We ran HSE06 on r²SCAN geometries on S_C at an a-type edge threading dislocation in hexagonal SiC in P6_3mc (4H polytype, Burgers vector 1/3⟨11-20⟩, line along [0001], glide plane (1-100), lowest core structure found, one defect per 10.1 Å of line) (remark: not checked against measurements) and found that its most stable charge state at the dislocation core with the Fermi level at mid-gap is 0.00 e, its lowest-formation-energy charge state in the bulk crystal, EF at midgap is 2 e, its core-site defect level (+1/0) above bulk Ev is 1.28 eV, its bulk defect level (+2/+1) above Ev is 2.62 eV and its bulk defect level (+1/0) above Ev is 2.75 eV.